Computed values

formula; space group; case; method; remark; ⁶¹Ni anisotropic hyperfine coupling (A∥ − A_iso)/2 [MHz]
diamond cubic Si; Fd-3m, No. 227; Ni_Si defect, charge +1, spin 1/2, about C3v symmetry, nucleus: Ni with 4 Si at 2.28 to 2.29 Å, part of the defect and with the most spin; DD-PBE0 on HSE06 geometries; "transition-metal guests' couplings missed their lab check; sensitive to the k-mesh; rough, as it's sensitive to the k-mesh; the orbital term is left out, and may be large"; -26.1
B4 ZnO; -; Ni_Zn defect, charge +1, spin 3/2, about C3v symmetry, nucleus: Ni with 4 O at 1.86 to 1.87 Å, part of the defect and with the most spin; DD-PBE0 on HSE06 geometries; "transition-metal guests' couplings missed their lab check; the orbital term is left out, and may be large"; 1.56